DFT results

formula & system & functional & remark & mean in-plane Young's modulus of the sheet [N/m] \\
\hline
CdI2 & sheet & r2SCAN & - & 24.30 \\
tantalum selenide TaSe2 & freestanding sheet & MACE-MPA-0 (machine-learned potential) & - & 66.35 \\
molybdenum oxide MoO2 & freestanding sheet & revPBE & - & 200.3 \\
zinc gallium selenide ZnGa2Se4 & freestanding sheet & PBE & - & 92.42 \\
ordered WS0.5Se1.5 & freestanding sheet & PBEsol & - & 131.1 \\
GeTe & freestanding sheet & PBEsol & - & 49.56 \\
ZrSSe & freestanding sheet & GFN1-xTB (tight binding) & - & 45.17 \\
WSSe & freestanding sheet & PBE & - & 102.7 \\
GaSe & sheet & PBE & - & 65.99 \\
indium bromide InBr & freestanding sheet & PBE & - & 11.93 \\
ordered W0.5Mo0.5Te2 & freestanding sheet & Stillinger-Weber (force field) & - & 82.14 \\
zirconium selenide ZrSe2 & freestanding sheet & PBE & - & 62.09 \\
platinum sulfide PtS2 & freestanding sheet & LDA & - & 82.86 \\
MoSSe & sheet & PBE & - & 112.8 \\
lead bromide PbBr2 & freestanding sheet & PBE & - & 14.33 \\
indium selenide InSe & freestanding sheet & PET-MAD-S 1.6 (machine-learned potential) & - & 50.48 \\
Sc2Se2Te & freestanding sheet & PET-OMAD-S (machine-learned potential) & - & 76.18 \\
SnI2 & sheet & PET-OMat-S+D3(BJ) (machine-learned potential) & - & 14.87 \\
zirconium sulfide ZrS2 & freestanding sheet & PBE & - & 72.36 \\
GeBi2Se2Te2 & sheet & r²SCAN+rVV10 & - & 78.36 \\
bismuth selenide Bi2Se3 & freestanding sheet & CHGNet 0.3.0 (machine-learned potential) & - & 2.22 \\
zinc tin bromide ZnSnBr6 & freestanding sheet & LDA & - & 23.43 \\
SbVC2 & freestanding sheet & rev-vdW-DF2 & - & 129.6 \\
AlBP2 & freestanding sheet & PET-OMat-S (machine-learned potential) & - & 79.49 \\
AsNbSe4 & sheet & SevenNet-0 (machine-learned potential) & doubtful & 19.54 \\
InTe & sheet & PBE & - & 38.34 \\
titanium selenide TiSe2 & freestanding sheet & GFN1-xTB (tight binding) & - & 35.72 \\
LiSbBr4 & freestanding sheet & AM05 & - & 18.02 \\
Si & freestanding sheet & PBEsol & - & 70.43 \\
tungsten sulfide WS2 & freestanding sheet & PBEsol & - & 148.3 \\
Sb2S3 & freestanding sheet & PBEsol & - & 73.72 \\
gallium nitride GaN & freestanding sheet & GFN1-xTB (tight binding) & - & 59.54 \\